DFT results

- Al15Cu16SbSe16S16 (space group P1), no spin: r²SCANh atomic volume 20 Å3/atom
- GaPd (210) (space group P213): r²SCAN (remark: on (210), next to Pd) ΔE‡_diss(H2S*, r²SCAN) 0.50 eV, r2SCAN saddle-point energy for H2S dissociation -0.027 eV, r²SCAN co-adsorption energy of adjacent H2S fragments -0.71 eV
- MgCu24Ba7O32 (space group Fmm2): HSE06 calculated bandgap 2.8 eV
- Hf2YB6 (0001) (space group P6/mmm): r²SCAN vacuum work function 3.2 eV
- InMg2LiTe4 (102) (space group I-42m): r²SCAN E_surf 0.4 J/m^2
- PbGaCa2N (space group P21/m): r²SCAN bulk modulus B 55 GPa
- monoclinic gallium oxide: HSE06, of the electrons alone, at long wavelengths optical anisotropy Δn 0.037, n 1.893; vs expt.: refractive index 1.92 (at 589 nm)
- LaSb3Se6 (space group P21/m): r²SCAN+rVV10 magnetic moment per atom 0.0 μB per atom
- Ca2Pt7ZnP3 (space group I-4m2): r²SCAN formation energy per atom -0.9 eV atom⁻¹
- Al2GeSe (110) (space group I-42d): r²SCAN E_surf 0.7 J/m^2
- MgLa3O (space group Pm-3m): r²SCAN+rVV10 equilibrium crystal shape (ECS) elongation 1, Wulff shape flatness 1, Wulff area fraction of the main facet family 44 %, average surface energy γ_avg of the Wulff particle 1.063 J/m^2, energy of formation for a particle 5 nanometres in size -1.111 eV atom⁻¹, Wadell sphericity of the Wulff polyhedron 0.95
- mitrofanovite Pt3Te4 (space group R-3m): vdW-DF-cx magnetic moment per atom 0.0 μB per atom
- Au2PdTe6 (2-1-11) (space group P-31m): optB86b-vdW vacuum work function 5.0 eV
- HgCo2Y6 (space group Immm): r²SCAN shear modulus of elasticity 25 GPa, Young's modulus E 64 GPa
- InY3O6 (space group R-3): HSE06 with spin-orbit coupling where it matters, over all directions effective mass of electrons 0.47 m_e
- BeAgCu3Y (0001) (space group R3m): the study of adsorption in HSE06 (starting from r²SCAN's structures) DFT-HSE06 adsorption energy of atomic sulfur -3.237 eV
- CsCl-type TlLa (space group Pm-3m): r²SCAN mass density 9.06 g cm⁻³, decomposition energy ΔE_d (compound minus competing phases) -22 meV atom⁻¹, cohesive energy E_c 3.54 eV atom⁻¹, density of states at the Fermi level 0.72 per eV per atom
- LaSr2SbO6 (space group P21/c): r²SCAN hydrogenic donor binding energy 50.56 meV, hydrogenic donor radius 8.1 Å, effective static dielectric constant seen by a point charge 17.8
- In2Zn5S8 (space group C2): r²SCAN atomic volume 22 Å3/atom
- Cr2MnNa2O6 (space group C2/m): r²SCAN+U calculated bandgap 2.0 eV
- Cd31WSe32 (space group Pm-3m): r²SCAN formation energy per atom -0.6 eV atom⁻¹
- Bi2AgTe4 (0001) (space group R-3m): RPBE ΔE_O (RPBE) 2.00 eV
- Sn3Au5La2 (space group C2/c): r²SCAN calculated bandgap 0.0 eV
- AlMg28Cu2BiO32 (space group Cmmm): r²SCANh magnetic moment per atom 0.0 μB per atom
- double perovskite neodymium magnesium titanate, H_{i} defect: r²SCAN (remark: in a cell of 20 atoms) binding energy (BE) of one additional H atom -2.06 eV, change in cell volume induced by one extra hydrogen atom 7.8 Å³
- Pd8Fe3 (space group C2/m): r²SCAN bulk modulus B 184 GPa
- Ge3Se4 (space group P-1), (01-1) surface, slab: large: the study of adsorption in HSE06+D4 (starting from r²SCAN+rVV10's structures) adsorption energy E_ads of CO calculated using HSE06 with the D4 dispersion correction -0.26 eV
- Ga29Mn6 (space group P-1): r²SCAN mass density 6.70 g cm⁻³, decomposition energy ΔE_d (compound minus competing phases) 51 meV atom⁻¹, cohesive energy E_c 2.97 eV atom⁻¹, density of states at the Fermi level 0.18 per eV per atom
- Ti2HfN4 (space group Cmcm), dilute limit of Ho doping: r²SCAN enthalpy of dissolution per Ho atom -3.16 eV, dissolution energy of holmium at saturation 1.29 eV, misfit volume of Ho 4.4 Å³
- Ga2SiSe (space group I-42d): HSE06+D3 formation energy per atom -0.3 eV atom⁻¹
- PtPdNb6 (321) (space group Pm-3): r²SCAN E_surf 2.5 J/m^2
- Au2NiGeO4 (space group P2/m): r²SCAN+U, under hydrostatic pressure bulk modulus B under hydrostatic conditions 168 GPa